Task: estimate the DFT (PBE) result for Heusler LiNi₂Sn (-2% biaxial strain parallel to (110)).
Answer: crystallographic density D_x 7.618 g cm⁻³, average nearest-neighbor distance 2.542 Å, shortest Ni–neighbor distance in the first coordination shell 2.533 Å, first-shell Ni bond distance (max.) 2.631 Å and lattice strain perpendicular to the (110) planes 1.666 %

Q: What does DFT (PBEsol) give for trigonal MnFe₂Ni₉ [P3̄m1] (uniaxially strained by -0.75% along [11̄00])?
A: The mean atomic volume is 10.6 Å3/atom.

Task: estimate the PBE+D3(BJ) result for trigonal SnPtS₄ [P3m1].
Answer: calculated smallest valence-to-conduction band gap at the same k-point 1.467 eV

Q: What does PBE+D3(BJ) give for monoclinic ordered Sn₀.₇₅Ge₀.₂₅Se₂ [P2/m] (uniaxially strained by +2% along [100])?
A: The lattice parameter along the a axis is 6.687 Å, the b-axis length is 3.776 Å, the unit-cell parameter c is 11.82 Å, the crystallographic density D_x is 5.900 g cm⁻³, the average nearest-neighbor distance is 2.682 Å and the shortest Ge–neighbor distance in the first coordination shell is 2.629 Å.

Task: estimate the PET-MAD-S 1.6 (machine-learned potential) result for monoclinic Ga₆P₂AsSb₃ [Pm] (-0.8% biaxial strain parallel to (001)).
Answer: mean atomic volume 24.5 Å3/atom

Task: estimate the MACE-MPA-0+D3(BJ) (machine-learned potential) result for monoclinic ordered AlP₀.₂₅As₀.₂₅Sb₀.₅ [Cm] (+2% biaxial strain parallel to (100)).
Answer: mean atomic volume 25.3 Å3/atom

Task: estimate the DFT (PBEsol) result for trigonal GeSn₅ [P3m1] (uniaxially strained by -1.5% along [0001]).
Answer: lattice parameter along the a axis 4.539 Å, unit-cell parameter c 10.94 Å, crystallographic density D_x 5.667 g cm⁻³, average nearest-neighbor distance 2.730 Å, shortest Ge–neighbor distance in the first coordination shell 2.637 Å and first-shell Ge bond distance (max.) 2.729 Å

Task: estimate the PET-MAD-S 1.6+D3(BJ) (machine-learned potential) result for hexagonal ordered GaTe₀.₅Se₀.₅ [P6₃mc] (+3% biaxial strain parallel to (0001)).
Answer: mean atomic volume 28.4 Å3/atom

Q: What does revPBE give for brookite (TiO₂)?
A: The calculated smallest valence-to-conduction band gap at the same k-point is 2.396 eV.
As measured, TiO2 (Pbca) has a band gap of 3.0 eV (brookite).

Task: estimate the rVV10 result for trigonal ordered W₀.₅Mo₀.₅N [P3m1].
Answer: formation energy per atom -0.17 eV atom⁻¹

Task: estimate the r²SCAN0 result for orthorhombic Al₃PAs₂ [Imm2] (in the Ga₃PAs₂ lattice).
Answer: calculated E_gap 2.96 eV

Q: What does DFT (PBE) give for orthorhombic TiTaNb₂Co₄ [Amm2] (uniaxially strained by +0.8% along [001])?
A: The mean density of states in a window of roughly ±0.2 eV centred on E_F is 0.920 states/eV per atom.

Q: What does PET-OMAD-S (machine-learned potential) give for Al3In2P3Sb2 [Cm]?
A: The bulk modulus K is 61 GPa.

Task: estimate the EAM (force field) result for Fe8PtNi3 [P-3m1].
Answer: Hill shear modulus 39.28 GPa, polycrystalline Young's modulus (Hill) 107.8 GPa, elastic stiffness c11 237.9 GPa, elastic stiffness c12 108.9 GPa, elastic stiffness c13 75.82 GPa and elastic stiffness c33 265.9 GPa

Task: estimate the DFT (PBEsol) result for SnAl2 [Pnnm] (remark: doubtful: it includes the strain energy of another functional's geometry).
Answer: formation energy per atom 0.31 eV atom⁻¹

Q: What does BLYP give for SrCuOS [Pmmm] (remark: doubtful)?
A: The mean density of states in a window of roughly ±0.2 eV centred on E_F is 0.294 states/eV per atom.